DFT results

monoclinic TiSnO4 (No. 8), Al_Sn, site 2a at 0.68 0 0.15 | r2SCAN with HSE06 band edges | emission width at 300 K (electron capture at charge 0) 0.68 eV
SrCaSe2 (P4/nmm), Li on Ca's site | r2SCAN+rVV10 with HSE06 band edges (remark: further charges may be stable) | emission width at 300 K (electron capture at charge 0) 0.39 eV
La3MgAlS7 (P63), V on Mg's site | r2SCAN with HSE06 band edges (remark: further charges may be stable) | emission width at 300 K (electron capture at charge +1) 0.36 eV
rhombohedral Ca2Hf7O16 (No. 148), Vac_Ca | r2SCAN with HSE06 band edges | emission width at 300 K (electron capture at charge -1) 0.69 eV